| crystal | symmetry | case | method | remark | electron mass in HSE06, in the lightest direction [mₑ] | electron mass in HSE06, in the heaviest direction [mₑ] | assured density-of-states mass of the electrons in HSE06 [mₑ] | complexity factor of the electrons in HSE06 | assured complexity factor of the electrons in HSE06 | least vertical distance from the electrons' band to the next, near its edge, in HSE06 [eV] |
|---|---|---|---|---|---|---|---|---|---|---|
| Si3P2S3 | Fm-3m | carriers: electrons | HSE | - | 0.61 | 0.61 | 1.53 | 4 | 4 | 0.00 |
| Ca7MgMn15BeP16 | P1 | carriers: electrons | HSE | without spin-orbit coupling | 0.41 | 1.48 | 0.55 | 0.7 | 0.6 | 0.12 |
| Al2Ge2O7 | C2/c | carriers: electrons | HSE | - | 0.38 | 0.42 | 0.40 | 1 | 1 | 1.97 |
| Zn4Ta2O9 | P-3c1 | carriers: electrons | HSE | - | 0.45 | 0.80 | 0.53 | 1 | 1 | 0.27 |
| ZnGeO3 | C2/c | carriers: electrons | HSE | - | 0.28 | 0.29 | 0.28 | 1 | 1 | 2.28 |
| BaBAsO5 | P3121 | carriers: electrons | HSE | - | 0.49 | 0.61 | 0.51 | 1 | 1 | 1.45 |
| Ga2SiO5 | Pnma | carriers: electrons | HSE | - | 0.33 | 0.41 | 0.37 | 1 | 1 | 2.55 |
| Ga4Ge3O12 | C2/m | carriers: electrons | HSE | - | 0.26 | 0.32 | 0.28 | 1 | 1 | 2.25 |